Computed values

ordered GeSe0.5Te0.5, atomically thin sheet, +3% uniaxial strain along a shortest lattice vector, other dimensions held by MS0 (remark: doubtful) => E_vac − E_VBM 4.6 eV